{"formula": "amorphous InGaZnO4", "case": "Ga atom (bonded to 4 O; 3.32 Å from the defect) at an O vacancy (charge 0; the missing O was bonded to 1 In and 3 Zn; nearest metals Zn at 1.6 Å, Zn at 1.8 Å, In at 1.9 Å, Zn at 2.5 Å and Ga at 3.3 Å)", "xc": "r²SCAN", "remark": "such values missed their lab check; a learned potential made the glass", "quadrupole coupling C_Q of ⁷¹Ga [MHz]": 9.6, "field-gradient asymmetry η": 0.86}